First-principles data

H interstitial in low-density amorphous InGaZnO₄ (4.75 g/cm³), q = -1, H attached to an O that binds Zn at 2.12 Å, In at 2.18 Å and In at 2.32 Å, with the second-nearest O 2.21 Å from H
functional: r2SCAN
remark: a learned potential made the glass; this method's wavenumbers just missed their lab check
harmonic O-H stretch wavenumber: 3718 cm-1
O-H bond length: 0.967 Å
Bader charge of H: 0.57 e

vacant Te site in free-standing monolayer 2H-MoTe₂
functional: rev-vdW-DF2
remark: such values missed their lab check
transition level above valence band (+1/0): -0.91 eV
transition level below conduction band (+1/0): 2.02 eV
transition level relative to the vacuum level (+1/0): -5.99 eV
transition level above valence band (0/-1): 1.06 eV
transition level below conduction band (0/-1): 0.05 eV
transition level relative to the vacuum level (0/-1): -4.02 eV

(Al, Sb) co-doped TiO₂ in the α-PbO₂ structure (1 Al and 1 Sb on Ti sites per 16 f.u.), lowest-energy configuration found, zero stress, space group P1
functional: HSE06 on r²SCAN+rVV10 geometries
remark: not checked against measurements; the α-PbO2-type cell's phonons weren't tested
calculated band gap: 4.08 eV

amorphous Al₂O₃ film surface with an areal OH density of 7.2/nm², reaction GeH4 → GeH3* + H* (with the H going to the surface's O), 1.11 nm² surface unit cell, gas-phase pressure of 10 Pa
functional: transition-state theory on optB88-vdW//r²SCAN+rVV10
remark: r2SCAN+rVV10 missed its lab check on sticking probabilities; includes a surface proton's move; one patch of a glass that a learned potential made; the slab has a lower form; with estimated vibrations
log10 of the rate constant of the reaction from the adsorbed state in s⁻¹ (250 °C): -1.4